{"formula": "O diffusion along the coincidence interface of W(001) with TiN(001)", "case": "8:9 coincidence cell, rotation angle 45°, TiN strained by -0.2% and -0.2%", "xc": "RPBE", "remark": "the same calculation in r2SCAN missed its lab check; an idealized interface", "migration barrier of the interstitial O (along [010]) [eV]": 1.58, "migration barrier of the interstitial O (along [-100]) [eV]": 1.58}
{"formula": "amorphous Ga-Zn-O with Ga:Zn = 1:2", "case": "O atom (bonded to 3 Zn; 2.99 Å from the defect) at an O vacancy (charge +2; the missing O was bonded to 1 Ga and 3 Zn; nearest metals Zn at 2.1 Å, Zn at 2.3 Å, Zn at 2.5 Å, Ga at 3.1 Å and Zn at 3.3 Å)", "xc": "r2SCAN", "remark": "not checked against measurements; a learned potential made the glass; includes a lasting rearrangement of the glass; without the cell's charged background, about 0.2 eV higher per unit of positive charge; with the core hole its sign may differ", "initial-state O 1s binding-energy shift (relative to its element's mean in the defect-free film) [eV]": 0.03, "initial-state O 1s binding-energy shift (relative to the same atom without the defect) [eV]": 0.52}
{"formula": "reaction ZrCp2Cl2* → Zr(cyclo[CCHCHCHCH])CpCl2* + H* on Al-terminated D023-ZrAl3(110)", "xc": "rev-vdW-DF2", "remark": "this method puts whole depositions too far uphill", "reaction energy (each species adsorbed separately) [eV]": -0.28}
{"formula": "heavily cerium-doped In2O3 (Ia-3) with 6.25% indium-site substitution (1.9×10²¹ cm⁻³)", "case": "charge-neutral periodic doping, site bonded to 6 oxygen atoms, cell fixed to the undoped r2SCAN lattice, dopant site symmetry 2, no spin-orbit interaction", "xc": "r2SCAN", "remark": "not checked against measurements; another form is close in energy, and other methods may prefer it; dopant states pin the Fermi level, so the carrier count is an estimate", "shift on doping of the lowest level into which the valence band edge splits (majority spin) [eV]": -0.177, "spectral weight of the lowest level into which the valence band edge splits (majority spin) [%]": 14, "shift on doping of the second-lowest level into which the valence band edge splits (majority spin) [eV]": -0.120, "spectral weight of the second-lowest level into which the valence band edge splits (majority spin) [%]": 24, "shift on doping of the third-lowest level into which the valence band edge splits (majority spin) [eV]": -0.032, "spectral weight of the third-lowest level into which the valence band edge splits (majority spin) [%]": 56}
{"formula": "HfZrO4", "sg": "Pc", "case": "yttrium–tungsten defect pair (YZr–WHf), ordered alloy, lowest-energy configuration for each charge state", "xc": "DD-r²SCAN", "remark": "not checked against measurements", "transition level above valence band (+1/0) [eV]": 3.46, "pressure coefficient of the transition level's height above the valence band (+1/0) [meV/GPa]": 0, "pressure coefficient of the transition level's depth below the conduction band (+1/0) [meV/GPa]": 13}
{"formula": "amorphous In-Zn-O with In:Zn = 5:1", "case": "12 O atoms (those within 4 Å of the defect) at interstitial H (charge -1; as H on metal; nearest metals In at 1.8 Å, Zn at 1.9 Å, In at 2.8 Å, Zn at 2.9 Å and In at 2.9 Å)", "xc": "r2SCAN", "remark": "not checked against measurements; a learned potential made the glass; usually not the lowest form at this charge; without the cell's charged background, about 0.2 eV higher per unit of positive charge", "mean initial-state O 1s binding-energy shift (relative to the same atoms without the defect) [eV]": -0.15}
{"formula": "bare monoclinic ZrO2(-111)", "case": "Ti atom (in C9H21O3Ti; bonded to 3 O, and to 2 O of the surface) of reacted Ti(OiPr)4 (split into C9H21O3Ti (on O and Zr) and C3H7O (on Zr)), coverage 0.56 per nm²", "xc": "HSE06 ΔSCF on r²SCAN+rVV10 geometries", "remark": "not checked against measurements; other products may be lower; less sure, as electrons probably drifted into a level that the hole pulls down; less sure for a transition metal in a compound", "core-level Ti 2p3/2 binding-energy shift (relative to Ti bonded to 4 O in gaseous Ti(OiPr)4) [eV]": 0.39}
{"formula": "amorphous Ga-Zn-O with Ga:Zn = 1:1", "case": "O atom (neighbours Ga at 1.89 Å (which has 4 O), Ga at 1.90 Å (4 O), Zn at 2.14 Å (4 O), Zn at 2.28 Å (5 O)), pristine structure from quench run 4, 1 eV line broadening, absolute energy scale set by the measured peak of ZnO", "xc": "r²SCAN with half a core hole", "remark": "such values missed their lab check; a learned potential made the glass", "onset of the O K-edge absorption (where the cross-section reaches 0.25 Mb) [eV]": 532.82, "centroid of the O K-edge absorption (over 528 to 548 eV) [eV]": 538.74, "peak energy of the O K-edge absorption (1st of 2 peaks) [eV]": 535.5, "peak energy of the O K-edge absorption (2nd of 2 peaks) [eV]": 537.4}
{"formula": "c-Si", "case": "tellurium–arsenic defect pair (TeSi–AsSi), net spin moment: 1 μB for charge +2, 0 μB for charge +1", "xc": "r2SCAN", "remark": "it has rearranged away from the named sites; the pair isn't bound at some charges; one charge would lose its carrier to a band; this method missed its lab check", "transition level above valence band (+2/+1) [eV]": -0.12, "transition level below conduction band (+2/+1) [eV]": 0.89}
{"formula": "short-circuited Cr/PbTiO3/Cr heterostructure (tetragonal P4mm film, all layers (001)-oriented)", "case": "16 cation planes thick, ending in TiO2 below and PbO above, bcc Cr strained to fit the film, abrupt single-domain model, polarized toward the top interface", "xc": "PBEsol with a finer k-mesh on r²SCAN+rVV10 geometries", "remark": "the same calculation in HSE06 missed its lab check; carriers spilled into the film in r2SCAN+rVV10, so barriers and fields reflect a pinned band edge, not the interface", "electron barrier (interface that the polarization points away from) [eV]": 0.27, "electron barrier (interface that the polarization points toward) [eV]": -0.06, "hole barrier (interface that the polarization points away from) [eV]": 1.41, "hole barrier (interface that the polarization points toward) [eV]": 1.74}
{"formula": "cation–anion codoped Pca2₁ HfO2 (Al on 6.25% of cation sites, H on 3.12% of anion sites)", "case": "zero stress, single Hf30Al2O62H2 SQS, single domain, axis 1 ∥ long axis, axis 3 ∥ P (fluorite reference)", "xc": "r²SCAN+rVV10", "remark": "not checked against measurements", "elastic constant C11 [GPa]": 371, "elastic constant C22 [GPa]": 397, "elastic constant C33 [GPa]": 385, "elastic constant C23 [GPa]": 130, "elastic constant C13 [GPa]": 110, "elastic constant C12 [GPa]": 143}
{"formula": "Hf at the bcc Mo Σ19 (116)[1-10] symmetric tilt boundary", "case": "solute coverage of one atom per 0.61 nm²", "xc": "RPBE", "remark": "only its sign in r2SCAN was checked against measurements", "Rice-Wang change in the work of separation per solute atom (negative if embrittling) (solute at its most stable site on either fracture surface) [eV]": 0.36}
{"formula": "amorphous Ga2O3 (a-Ga2O3)", "case": "O atom (bonded to 4 Ga at 1.92 to 2.29 Å), quenched structure 7, no defects", "xc": "HSE06 on r²SCAN geometries", "remark": "such values missed their lab check; a learned potential made the glass", "quadrupole coupling C_Q of ¹⁷O [MHz]": 4.10}
{"formula": "Hf", "sg": "P6_3/mmc", "case": "shear plane (0001), shear direction [2-1-10], remaining stresses zero", "xc": "r2SCAN", "true shear stress (at 1.4% shear strain) [GPa]": 0.87, "true shear stress (at 3.5% shear strain) [GPa]": 2.16, "true shear stress (at 7% shear strain) [GPa]": 4.13, "true shear stress (at 10.5% shear strain) [GPa]": 5.61, "true shear stress (at 14% shear strain) [GPa]": 6.48, "true shear stress (at 17.5% shear strain) [GPa]": 6.85}
{"formula": "cubic GaAs", "case": "tin–nitrogen defect pair (SnGa–NAs), energetically preferred configuration in each charge state", "xc": "HSE06", "remark": "the pair may not be bound", "transition level above valence band (+1/0) [eV]": 1.00, "pressure coefficient of the transition level's height above the valence band (+1/0) [meV/GPa]": 21, "pressure coefficient of the transition level's depth below the conduction band (+1/0) [meV/GPa]": 97}
{"formula": "bare In0.5Ga0.5As(110)", "case": "O atom (bonded to O, and to As of the surface) of intact adsorbed O3, coverage 0.69 per nm²", "xc": "r²SCAN ΔSCF on r²SCAN+rVV10 geometries", "remark": "its lab check passed, but had no case like this; the alloy is an ordered stand-in; at best metastable, as a reacted form is lower; less sure, as electrons probably drifted into a level that the hole pulls down", "core-level O 1s binding energy (from the vacuum level of the adsorbate-free surface, calibrated to one measured line) [eV]": 536.64}
{"formula": "grain boundary diffusion of C along the Σ5 (310)[001] symmetric tilt grain boundary in fcc Cu", "xc": "RPBE", "remark": "the same calculation in r2SCAN missed its lab check", "migration barrier of the interstitial C (along [001]) [eV]": 0.63, "migration barrier of the interstitial C (along [1-30]) [eV]": 0.97}
{"formula": "rhombohedral Bi2Te3", "sg": "R-3m", "case": "interstitial K, in the growth that favours it most, with chemical potentials relative to the elements of -2.02 eV for K", "xc": "r²SCAN+rVV10 with HSE06 band edges + a hydrogenic model with r²SCAN's band mass", "remark": "a lower state may be missing; not converged with the cell's size; not checked against measurements", "formation energy with Fermi level at valence band top (charge 0) [eV]": 1.58}
{"formula": "distorted cubic TaN(100) without adsorbates", "case": "surface N atom (bonded to 5 Ta, and to Mo of the adsorbate; 0.6 Å below the adsorbate-free surface's top heavy atom) beside intact adsorbed MoCl5, at a coverage of 0.65/nm²", "xc": "r²SCAN+rVV10", "remark": "the thin slab distorts; the surface is metastable, as it has a lower form; may be in another magnetic state", "shortest bond length N-Ta [Å]": 2.22, "longest bond length N-Ta [Å]": 2.27, "bond length N-Mo (to the adsorbate) [Å]": 2.23}
{"formula": "W(001)/o-Hf0.5Zr0.5O2/W(001) capacitor", "case": "O vacancy (4.1 Å into the orthorhombic Hf0.5Zr0.5O2 from the electrode's outer plane that the polarization points towards; nearest its centre are Zr at 2.0 Å, Zr at 2.0 Å and Hf at 2.2 Å) in a stack", "xc": "PBEsol on r²SCAN geometries", "remark": "atoms' shifts narrowly missed their lab check; one small model of the interface", "initial-state O 1s binding-energy shift caused by the defect (one atom 2.8 Å from the defect's centre, the lower in value of 2 sorts there) [eV]": 0.07, "initial-state O 1s binding-energy shift caused by the defect (one atom 2.8 Å from the defect's centre, the higher in value of 2 sorts there) [eV]": 0.13, "initial-state Hf 4f binding-energy shift caused by the defect (one atom 2.9 Å from the defect's centre) [eV]": -0.14, "initial-state O 1s binding-energy shift caused by the defect (one atom 3.2 Å from the defect's centre) [eV]": -0.01, "initial-state O 1s binding-energy shift caused by the defect (mean over 2 atoms 3.3 Å from the defect's centre, the lower in value of 2 sorts there) [eV]": -0.05, "initial-state O 1s binding-energy shift caused by the defect (one atom 3.3 Å from the defect's centre, the higher in value of 2 sorts there) [eV]": 0.00}
{"formula": "4H-SiC", "sg": "P6_3mc", "case": "silicon–scandium defect pair (SiC–ScSi), 4H polytype, charge 0, spin 1/2, on the quasi-cubic site of C and the quasi-cubic site of Si, about C3v symmetry, nucleus: C with 3 Si at 1.82 to 1.86 Å and 1 Sc at 2.07 Å, 3.22 Å from the atom with the most spin, mean of 3 alike", "xc": "PBEsol on HSE06 geometries", "isotropic ¹³C hyperfine coupling a [MHz]": 5.84, "axial ¹³C hyperfine coupling b (A∥ = a + 2b) [MHz]": 3.47, "net spin on the atom (in its Voronoi cell) [electrons]": 0.035}
{"formula": "hydroxylated wurtzite ZnO(0001), with 5.6 bridging OH per nm²", "case": "surface O atom (bonded to H and Zn, and to C of the adsorbate; donating an H bond to O; 0.6 Å above the adsorbate-free surface's top heavy atom) beside intact adsorbed HCOOH, coverage 0.92 per nm²", "xc": "PBEsol ΔSCF on r²SCAN+rVV10 geometries", "remark": "the slab has an unscreened polarization field; the slab's own field lowers the top's lines by roughly 0.2 eV against the substrate's; at best metastable, as a reacted form is lower; a bond of the surface opens", "core-level O 1s binding energy (from the vacuum level of the adsorbate-free surface, calibrated to one measured line) [eV]": 535.82, "core-level O 1s binding-energy shift (relative to the substrate's own line) [eV]": 2.30}
{"formula": "monoclinic HfO2", "sg": "P2_1/c", "case": "hydrogen–sulfur defect pair (H_i–S_O), 3-fold Hf-coordinated O site, mean distance 2.08 Å, total magnetic moment 1 μB for q = 0 and 0 μB for q = -1", "xc": "DD-r²SCAN", "remark": "one charge is never the lowest (negative U); from an extrapolated curve; such barriers missed their lab check, and real ones can be far lower", "classical capture barrier from the configuration-coordinate curves (electron capture at charge 0) [eV]": 0.29}
{"formula": "hexagonal La2O3", "case": "oxygen-site carbon (CO), net spin moment: 1 μB for charge -1, 0 μB for charge -2", "xc": "r2SCAN", "remark": "the host also self-traps holes; such barriers missed their lab check, and real ones can be far lower", "classical capture barrier from the configuration-coordinate curves (hole capture at charge -2) [eV]": 2.01, "Marcus capture barrier (hole capture at charge -2) [eV]": 1.91}
{"formula": "the reaction IrCp(CO)2* → IrCp(CO)* + CO* on Ir(211) precovered with 5.5 H per nm²", "case": "1.82 nm² cell", "xc": "rev-vdW-DF2", "remark": "this method missed its lab check on clean surfaces' barriers", "energy of the transition state relative to the gas-phase reactant [eV]": -3.56, "energy of the transition state less that on the clean surface, both relative to the gas [eV]": 1.27}
{"formula": "(Li, Y) co-doped layered hexagonal ZnO with 8.33% Li and 8.33% Y on the cation sites, layers held flat", "case": "unstressed, disorder represented by a single Zn40Li4Y4O48 quasirandom cell", "xc": "r²SCAN+rVV10", "effective coordination number of Zn": 4.2, "mean bond length of Zn [Å]": 2.017, "effective coordination number of Li": 4.2, "mean bond length of Li [Å]": 2.058, "effective coordination number of Y": 4.7, "mean bond length of Y [Å]": 2.162}
{"formula": "Ru diffusion along the Σ5 (310)[001] symmetric tilt grain boundary in fcc Rh", "xc": "r2SCAN", "remark": "this method missed its lab check; not relaxed in its magnetic state", "segregation energy from its most stable site in bulk Rh (negative if bound) [eV]": -0.09}
{"formula": "Ru", "sg": "P6_3/mmc", "case": "W_Ru + O_i defect complex, 96-site supercell, pair distance 1.90 Å, no shared host neighbors, O coordinated to 3 Ru", "xc": "r2SCAN", "shortest O-Ru distance [Å]": 1.91}
{"formula": "Ti_Zr defect in an MIM stack of orthorhombic Hf0.5Zr0.5O2 between TiN(111) electrodes with an excess of 5.6 O/nm²", "case": "3.0 Å from the outermost electrode plane at interface 2, site bonded to 6 O, 6.3×10¹³ cm⁻²", "xc": "r2SCAN", "remark": "one site in one model; not checked against measurements", "formation energy at the electrode's Fermi level (against hcp Ti and hcp Zr) [eV]": 0.87}
{"formula": "MgZn7Se8", "sg": "F-43m", "case": "palladium interstitial (Pd_i), ordered structure, atoms exchanged with the bulk elements", "xc": "rev-vdW-DF2 with HSE06 band edges", "remark": "a lower state may be missing; not checked against measurements", "formation energy with Fermi level in mid gap [eV]": 1.54, "most stable charge with Fermi level in mid gap [e]": 0.00}
{"formula": "antipolar orthorhombic (Pbca) ZrO2 with Ga on 6.25% of the cation sites and compensating vacancies on 1.56% of the O sites", "case": "clamped to the polar phase's (111) plane at 0% biaxial strain, in its own lowest orientation, one quasi-random Zr30Ga2O63 cell", "xc": "PBEsol", "remark": "not checked against measurements", "energy relative to the polar Pca21 film [meV per formula unit]": 3.7}
{"formula": "wurtzite AlN", "case": "aluminum-site mercury (HgAl), charge 0, spin 1/2, about C3v symmetry, nucleus: Hg with 4 N at 2.16 to 2.27 Å, part of the defect, 2.27 Å from the atom with the most spin", "xc": "DD-PBE0 on HSE06 geometries", "remark": "the isotropic part lacks core polarization", "isotropic ¹⁹⁹Hg hyperfine coupling a [MHz]": -1295, "axial ¹⁹⁹Hg hyperfine coupling b (A∥ = a + 2b) [MHz]": 132}